TaNb2W2Mo [Cmmm] / PBEsol (remark: without LO-TO splitting) / ω_max(Γ) 242 1/cm
Hf4RhIn [P4/mmm], -2.4% biaxial strain in the (001) plane / HSE06 / cell volume per atom 20.7 Å³ per atom
MgLuNO [P4/mmm], +3% biaxial strain parallel to (110) / HSE06 / theoretical lowest direct bandgap 2.093 eV
tetragonal hafnium oxide / r2SCAN / theoretical Eg 5.29 eV; vs lab value: HfO2 (phase not stated): band gap = 6.0 eV (gate dielectric)
PtSe [R3m], +3% biaxial strain parallel to (0001) / r2SCAN / minimum optical phonon frequency ω_min at the Γ point (imaginary modes negative) 73.87 1/cm
Ag3Ni2Zr [P6/mmm] / PET-OMat-S (machine-learned potential) / elastic modulus C44 43.77 GPa / νH 0.338 / polycrystalline longitudinal elastic wave velocity vl 4.530 km/s / S-wave velocity of the polycrystalline material 2.240 km/s / elastic Debye temperature θD 291.7 K
Sn2Au4SbBi [I4/mmm] / r2SCAN (remark: doubtful) / DOS near EF (about ±0.2 eV) 0.506 states/eV per atom
TeP2O6F2 [P-3], -1% biaxial strain parallel to (0001) / HSE06+D3 / theoretical lowest direct bandgap 5.224 eV / energy relative to the unstrained structure 0.787 meV/atom / mean in-plane stress σ∥ (positive = tensile) -0.471 GPa